Computed values

NbRuSb (F4̄3m, no. 216) by r2SCAN+rVV10, harmonic -> one-dimensional root-mean-square displacement of antimony at 298 K from dispersion-corrected r2SCAN 0.0621 Å